Computed values

Formula & Space group & System & Theory & Remark & Result \\
\hline
zinc-blende MnSe & F$\bar{4}$3m, #216 & - & HSE03 & - & maximum site-projected spin moment 4.551 μ_B \\
ZrTiN & Pmn2$_1$, #31 & (1 0 0) facet, film 4.7 angstroms in thickness & LDA & - & work function 3.0 eV \\
Tl$_3$AsSeS$_2$ & Cm, #8 & - & PET-OMAD-S (machine-learned potential) & - & formation energy from the elements -0.3 eV per atom \\
Al$_7$PAs$_6$ & R3m, #160 & neutral arsenic vacancy (site 4 of 6), simulation box of 42 atoms & LDA & doubtful: the moment doesn't fit the electron count, so bands are partly filled on this k-mesh & calculated width of the largest electronic gap close to E$_F$ 0.671 eV; calculated occupied-unoccupied gap 0.000 eV \\
Ga2AsSb & Pmn21 & (100) surface, 10.4 Å film & PET-MAD-S 1.6+D3(BJ) (machine-learned potential) & - & surface energy γ 0.7 J/m² \\
InAu3Sn3 & R-3 & (0001) surface, 11.9 Å film & r²SCAN & - & calculated bandgap 0.0 eV \\
ScInTe$_3$ & Cmc2$_1$, #36 & two-dimensional crystal, 2 ML & HSE03 & - & conduction band minimum below the vacuum level 4.4 eV \\
SrCaZn$_2$Sn$_2$ & P3m1, #156 & - & PBEsol & - & second-order elastic constant C$_{33}$ 41.75 GPa; second-order elastic constant C$_{44}$ 46.88 GPa; Poisson's ratio (Hill) 0.200; polycrystalline longitudinal sound velocity 3.983 km s⁻¹; shear sound speed (polycrystalline) 2.439 km s⁻¹; Debye temperature from elastic wave velocities 276.6 K \\
Cs$_2$Al$_2$P$_2$S & C2/m, #12 & (0 1 0) facet, film 5.9 angstroms in thickness & r2SCAN+SOC & - & conduction band minimum below the vacuum level 2.1 eV \\
monoclinic ZrO$_2$ & P2$_1$/c, #14 & indium substituting for zirconium, 1/16 substitution & PBEsol & doubtful & total magnetic moment per cell 0.368 μ_B; maximum site-projected spin moment 0.037 μ_B \\
Ba$_2$SrNBi & P2/m, #10 & silicon substituting for bismuth, 1/6 substitution & BEEF-vdW & - & calculated occupied-unoccupied gap 0.000 eV \\
Sr4Sb2O & I4mm & - & HSE06 & - & calculated bandgap 1.6 eV \\
YCu4Zn2 & I4/mmm & neutral Cu vacancy, 28-atom cell & HSE06 & - & electronic density of states near the Fermi level (within about 0.4 eV) 0.360 states/eV per atom \\
Sc$_2$V$_2$O$_7$ & C2/m, #12 & (0 1 0) facet, film 8.9 angstroms in thickness & PBEsol & - & surface energy γ 1.3 J/m² \\
MnRuSe$_2$ & P$\bar{4}$m2, #115 & two-dimensional crystal, 3 ML & r2SCAN+D3(BJ) & doubtful & work function 4.5 eV \\
MgTa$_4$Rh$_5$ & P4/mmm, #123 & - & PBEsol & - & formation energy from the elements -0.5 eV per atom \\